Computed values

Compound & Case & Functional & W-Cl distance at the transition state (a bond that the reaction breaks) [Å] & Lower bound on the transition state's imaginary frequency [cm-1] \\
\hline
adsorbate-free Au(111) & reaction WCl5 → WCl4* + Cl* (dissociative adsorption), 1.16 nm² surface cell & r2SCAN+rVV10 & 3.50 & 63 \\